Computed values

At the HSE06 level, substitutional As at the SiO2/Si(001) interface, Si site, rough interface model (incorporated dose: 1.69x10^14 at/cm2) (remark: another sort of site lies lower; a nearly equal site gives another shift; energies inside the oxide are probably several eV too high; an idealized interface; this method failed its lab check) shows an energy on the substitutional site in the interior of Si relative to the main interface site of 0.00 eV, a solute energy relative to the main interface site (Si site, third atomic layer on the Si side) of 0.00 eV, a relative energy (Si site in the 2nd Si atomic layer vs. main interface site) of 0.02 eV, a ΔE(X_O, interface) vs. main interface site of -0.26 eV and an E(Si site, bulk SiO2) − E(main interface site) of 6.38 eV.
According to r2SCAN with HSE06 band edges, TiZn3 on top of AlN(0001) (remark: this method failed its lab check) has an Ec − EF at the interface of 2.65 eV and an EF − Ev at the interface of 2.95 eV.